freestanding HfO2 membrane with (001) faces and 6 cation layers, derived from the monoclinic P21/c polymorph, H2O uptake: 1 per 26 Å² per face by HSE06 on r2SCAN+rVV10 geometries (remark: not checked against measurements; sensitive to the arrangement of H; the k-mesh can miss a band edge) -> χ (bulk CBM, two-surface average) 2.18 eV